TiAg2Ga (P63/mmc) was studied in PBEsol (remark: without LO-TO splitting), where its highest-frequency Γ mode without LO–TO splitting equals 223 1/cm.
ordered Cs0.5Li0.5GaS2 (No. 82) was studied in PBE0, where its theoretical direct band gap equals 3.855 eV.
Within LDA, TiIrRhGa (I-4m2) is found to have a DOS within ~0.2 eV of EF of 0.272 states/eV per atom and an average Fermi velocity of 6.552 10⁵ m/s.
Mg2Be3S2Se3 (No. 160) was studied in r2SCAN, where its crystallographic density Dx equals 3.231 g/cm^3, its mean distance to the closest neighbouring atom equals 2.255 Å, its length of lattice vector a equals 3.769 Å, its unit-cell edge length c equals 47.20 Å and its average Be-site bond length (4 nearest neighbors) equals 2.257 Å.
Al2Ga4PAs5 (No. 25) was studied in TASK, where its orientationally averaged effective hole mass (harmonic average) equals 0.219 m₀.
CaBi2O6 (No. 162) was studied in PBEsol, where its single-crystal elastic constant C33 equals 85.70 GPa, its single-crystal elastic constant C44 equals 39.30 GPa, its Poisson's ratio from the Hill-averaged bulk and shear moduli equals 0.298, its isotropic aggregate VP equals 4.503 km/s, its vt (polycrystal) equals 2.414 km/s and its ΘD (elastic) equals 327.2 K.
Nb3V2Cr (Cmmm) was studied in LAK, where its DOS within ~0.2 eV of EF equals 1.313 states/eV per atom.
Within optB88-vdW, TiCo4Cu3 (I4/mmm) (remark: doubtful: it includes the strain energy of another functional's geometry) is found to have an E_f of 0.03 eV/atom.
AgCuZnGeTe4 (No. 82) ((001) in-plane biaxial strain of -1.5%) was studied in PBEsol, where its DOS within ~0.2 eV of EF equals 0.118 states/eV per atom, its E_strain equals 2.164 meV per atom and its direction-averaged in-plane stress σip (positive for tension) equals -0.848 GPa.
BeAu2SiTe4 (No. 82) was studied in PBEsol (remark: doubtful: two programs disagree under PBEsol), where its lattice thermal conductivity κL along c at 300 K equals 0.743 W m-1 K-1.
Within evGW0@PBEsol, NbIrSi (No. 216) (using the NbIrGe cell parameters) is found to have a theoretical Eg of 0.90 eV.
ordered In0.5Ga0.5S0.75Se0.25 (No. 8) ((100) in-plane biaxial strain of +2%) was studied in HSE06+D3(BJ), where its frequency of the lowest Γ-point optical mode (negative values denote imaginary frequencies) equals 54.64 1/cm.